HISS gives the (100) surface of K2TlPO4 (Imm2) (5.7 Å film) an electron affinity (EA) of 0.52 eV.
r2SCAN gives double perovskite RuNiLa₂O₆(010) (8.5 Å thin film) an electron affinity (EA) of 3.99 eV.